DFT results

When the (Mg_Al + Y_Al) complex in alpha-Al2O3 (R-3c) (charge +2, spin 3/2, about C1 symmetry, nucleus: O with 3 Al at 1.90 to 1.95 Å, 1 O at 2.18 Å and 1 Mg at 2.41 Å, 2.79 Å from the atom with the most spin) is calculated with HSE06, the ¹⁷O HFC principal value Aii (lowest in magnitude) is 13.5 MHz, the ¹⁷O principal hyperfine coupling constant (middle by magnitude) is 14.9 MHz, the oxygen-17 hyperfine interaction tensor eigenvalue farthest from zero is -85.8 MHz and the A_iso^core(¹⁷O) is 28.5 MHz. When the (W_Hf + O_i) complex in HfZrO4 (Pc) (polar orthorhombic phase, Hf and Zr in alternate (001) planes, charge -1, spin 1/2, about C1 symmetry, nucleus: O with 1 W at 1.99 Å, 1 Hf at 2.11 Å and 1 Zr at 2.16 Å, part of the defect, 1.99 Å from the atom with the most spin) is calculated with HSE06, the ¹⁷O HFC principal value Aii (lowest in magnitude) is 1.36 MHz, the ¹⁷O principal hyperfine coupling constant (middle by magnitude) is 4.29 MHz, the oxygen-17 hyperfine interaction tensor eigenvalue farthest from zero is -22.3 MHz and the A_iso^core(¹⁷O) is 4.99 MHz. We ran HSE06 on Be on Ga's site next to Hf on Ga's site in β-Ga2O3 (C2/m) (charge +1, spin 1/2, on the Ga site with 4 O at a mean 1.84 Å and the Ga site with 6 O at a mean 2.00 Å, about C1 symmetry, nucleus: O with 1 Be at 1.60 Å and 2 Ga at 1.83 to 1.94 Å, 2.66 Å from the atom with the most spin) and found that its ¹⁷O HFC principal value Aii (lowest in magnitude) is 1.03 MHz, its ¹⁷O principal hyperfine coupling constant (middle by magnitude) is 1.22 MHz, its oxygen-17 hyperfine interaction tensor eigenvalue farthest from zero is -12.0 MHz and its A_iso^core(¹⁷O) is 3.43 MHz. We ran HSE06 on the (C_O + Zr_Hf) complex in ferroelectric orthorhombic HfO2 (charge +1, spin 1/2, on the O site with 4 Hf at a mean 2.18 Å, about C1 symmetry, nucleus: O with 2 Hf at 2.03 to 2.08 Å and 1 Zr at 2.24 Å, 2.56 Å from the atom with the most spin) (remark: the electron may be partly the host's own) and found that its ¹⁷O HFC principal value Aii (lowest in magnitude) is -13.6 MHz, its ¹⁷O principal hyperfine coupling constant (middle by magnitude) is -13.8 MHz, its oxygen-17 hyperfine interaction tensor eigenvalue farthest from zero is -32.9 MHz and its A_iso^core(¹⁷O) is 4.80 MHz.